First-principles data

Within r2SCAN meta-GGA, orthorhombic vanadium silicide V6Si5 (170) (space group Ibam) is found to have a surface energy per unit area of 2.40 J/m².